Simulation summary

According to MS0, the (001) surface of SiO2 in P21/c (4.1 Å film) has a conduction band minimum below the vacuum level of 2.29 eV. In experiments on SiO2 (phase not stated), the electron affinity is 0.9 eV.
At the HSE12s+SOC level, Ba incorporated on the Zr sublattice in orthorhombic ZrO2 in Pca21, no. 29 (site fraction 1/16) shows a calculated largest spacing between adjacent energy levels near the Fermi level of 5.705 eV and a calculated occupied-unoccupied gap of 5.705 eV. Experimentally, undoped ZrO2 (phase not stated) has a band gap of 5.8 eV.
At the PET-MAD-S 1.6+D3(BJ) (machine-learned potential) level, trigonal SnPt3S8 in P-3m1, no. 164 shows an elastic modulus C44 of 19.98 GPa, a largest normal-mode wavenumber at the simulation cell's Brillouin-zone center of 344.8 cm⁻¹, an E_mix (ref. SnS2 and PtS2, both P-3m1) of -1.008 meV/atom and a Poisson's ratio (Hill) of 0.230.
At the r²SCAN level, the tetragonal MgFe4Sn6(001) surface in I-42m, no. 121 (9.5-Å-thick slab) shows a surface energy γ of 0.63 J/m².
According to r²SCAN, the tetragonal TiNi4(110) surface in I4/m, no. 87 (4.0-Å-thick slab) has a work function φ of 4.55 eV.
At the r²SCAN level, the monoclinic Hf2RuAu6(100) surface in C2/m, no. 12 (12.0-Å-thick slab) shows an electronic density of states near the Fermi level (within about 0.2 eV) of 0.439 states/eV per atom.
At the r²SCAN level, Cr4FeIr4 in Imm2 shows a Debye temperature from elastic constants of 459.2 K.
According to HSE06, the (001) surface of Fr2HgF2Cl2 in I4/mmm (8.0 Å film) has an average distance from each atom to its closest neighbor of 2.686 Å, a slab thickness between the outermost nuclei of 4.891 Å and a shortest interatomic distance of 2.446 Å.
According to AM05, Mo substituting for Ta (site 1 of 2) in TiTaC in R3m (1 in 8) has an electronic density of states near the Fermi level (within about 0.4 eV) of 0.695 states/eV per atom.
According to WC, F incorporated on the N sublattice in InN (site fraction 1/18) (remark: doubtful: it includes the strain energy of another functional's geometry) has a ΔE_sub of -1.70 eV.
According to rMS-RPBEl, a neutral Ag-on-Li antisite in LiAgBi2Se4 in P2/m (32-atom cell, from the pure elements) (remark: doubtful: it includes the strain energy of another functional's geometry) has a formation energy of 2.01 eV.
According to HSE06, Pb substituting for Al in Ti2IrPtCu2Al2 in P-4m2 (1 in 8) has an electronic density of states near the Fermi level (within about 0.4 eV) of 0.379 states/eV per atom.
At the PET-OMat-S (machine-learned potential) level, the Ni(111) surface (12.0-Å-thick slab) shows a surface energy γ of 2.05 J/m². Measurements on Ni (Fm-3m) find a mean surface energy of 1.86 J/m².
According to r²SCAN, the tetragonal ScB4(100) surface in P4/mbm, no. 127 (6.9-Å-thick slab) has a work function φ of 4.27 eV.
According to r²SCAN, the neutral Au vacancy in monoclinic Cs3KAu2P2 in Pm, no. 6 (cell size N_atoms = 32) has a mean outward relaxation of the nearest neighbours around the defect of 0.132 Å and a greatest distance moved by any host atom of 0.277 Å.
At the PBEsol level, In incorporated on the Au sublattice in orthorhombic Y5Rh2Au in Fmmm, no. 69 (site fraction 1/4) shows an electronic density of states near the Fermi level (within about 0.4 eV) of 0.896 states/eV per atom.